DFT results

## CrFe2Pd8 (C2/m)
r2SCAN results
average QTAIM charge of Cr: 1.00 e
average QTAIM charge of Fe: 0.80 e
average QTAIM charge of Pd: -0.33 e

## CuSe3SrV (P21/m)
r2SCAN results
3d orbital population per Cu atom (occupied states): 9.7
occupied Cu 3d band centre relative to E_F: -2.61 eV
3d orbital population per V atom (occupied states): 3.7
occupied V 3d band centre relative to E_F: -1.67 eV
4p orbital population per Se atom (occupied states): 5.0
occupied Se 4p band centre relative to E_F: -3.25 eV